Computed values

| Compound | System | Theory | Remark | Result |
|---|---|---|---|---|
| the reaction Cu(iPr-amd)* → Cu* + iPr-amd* on Al-terminated θ-CuAl2(001) precovered with 21.9 Cu per nm² | 1.83 nm² cell, iPr-amd: N,N'-diisopropylacetamidinate | harmonic transition-state theory on r²SCAN+rVV10//rev-vdW-DF2 | the same calculation in rev-vdW-DF2 missed its lab check on clean surfaces' barriers; the saddle has no imaginary mode on a rigid slab; the surface itself rearranges; counts from the reactant's rearranged layer; the layer is metastable; may be too fast, as any rise to the separated fragments isn't counted | log10 γ at 300 °C, γ = reaction probability per gas-surface collision 0.0 |
| reaction Ir(acac)3* → Ir(CH3C(O)CC(CH3)O)(acac)2* + H* on Ir(111) precovered with 1.9 acac per nm² | 1.61 nm² cell, acac: acetylacetonate | harmonic transition-state theory on rev-vdW-DF2 | this method missed its lab check on clean surfaces' barriers; the barrier may be too high, as the path starts above the reactants' lowest state; any barrier to entering the layer is left out; may be too fast, as any rise to the separated fragments isn't counted | log10 of the reactive uptake coefficient at 300 °C, excluding site blocking by the layer -7.8 |
| dissociation of adsorbed N$_{2}$H$_{4}$ into 2 adsorbed NH$_{2}$ on Ru(0001) at a Cp precoverage of 1.3 nm⁻² | A = 1.59 nm² | harmonic transition-state theory on rev-vdW-DF2 | this method missed its lab check on clean surfaces' barriers; any barrier to entering the layer is left out | log10 of the reactive uptake coefficient at 300 °C, excluding site blocking by the layer 0.0 |
| the reaction Zn(C2H5)2* → Zn(C2H5)* + C2H5* on Mo(110) precovered with 10.7 F per nm² | 1.12 nm² cell | harmonic transition-state theory on r²SCAN+rVV10//rev-vdW-DF2 | the same calculation in rev-vdW-DF2 missed its lab check on clean surfaces' barriers; the layer has a lower arrangement that the search missed; the layer rearranges into a higher form than its reference, and a lower one may exist; no saddle, as the path falls straight to the products; may be too fast, as any rise to the separated fragments isn't counted | log10 of the reactive uptake coefficient at 300 °C, excluding site blocking by the layer 0.0 |
| (CH3)2NNH2* dissociation into N(CH3)2* and NH2* on N-precovered Rh(111) (6.0 N/nm²) | supercell area of 1.01 nm² | harmonic transition-state theory on r²SCAN+rVV10//rev-vdW-DF2 | the same calculation in rev-vdW-DF2 missed its lab check on clean surfaces' barriers; the layer has a lower arrangement that the search missed; the layer rearranges into a higher form than its reference, and a lower one may exist; any barrier to entering the layer is left out; the slab's lower magnetic state isn't used | log10 of the reactive uptake coefficient at 300 °C, excluding site blocking by the layer 0.0 |
| MoO$_{2}$Cl$_{2}$* → MoOCl$_{2}$* + O* on Si-terminated tetragonal MoSi$_{2}$(112) with 7.3 O/nm² preadsorbed | A = 1.24 nm² | harmonic transition-state theory on optB88-vdW//rev-vdW-DF2 | the same calculation in rev-vdW-DF2 missed its lab check on clean surfaces' barriers; the layer has a lower arrangement that the search missed; the surface itself rearranges; may include a further rebuilding of the surface; only an estimate, as no saddle converged; may be too fast, as any rise to the separated fragments isn't counted | log10 of the reactive uptake coefficient at 300 °C, excluding site blocking by the layer 0.0 |
| reaction Al(C2H5)3* → Al(C2H5)2* + C2H5* on Al/Ni-terminated NiAl(110) precovered with 5.3 C2H5 per nm² | A = 0.94 nm² | harmonic transition-state theory on optB88-vdW//rev-vdW-DF2 | the same calculation in rev-vdW-DF2 missed its lab check on clean surfaces' barriers; counts from the reactant's rearranged layer; the top may be too high, as its layer is in a higher form than the reactant's; may be too fast, as any rise to the separated fragments isn't counted | log10 of the reactive uptake coefficient at 300 °C, excluding site blocking by the layer -18.8 |